First-principles data

| compound | case | theory | remark | Nb 3d5/2 binding energy (referenced to the vacuum level of the adsorbate-free surface, calibrated to one measured line) [eV] |
|---|---|---|---|---|
| clean monoclinic HfO2(-111) slab | Nb atom (in Cl4Nb; bonded to 4 Cl, and to 2 O of the surface) of reacted NbCl5 (split into Cl4Nb (on Hf and O) and Cl (on Hf)), adsorbed at a surface density of 0.76 × 10¹⁴ per cm² | HSE06 ΔSCF on r2SCAN+rVV10 geometries | its lab check passed, but had no case like this; its calibration, in a metal, may not carry over; other products may be lower; less sure, as electrons probably drifted into a level that the hole pulls down; less sure for a transition metal in a compound | 212.86 |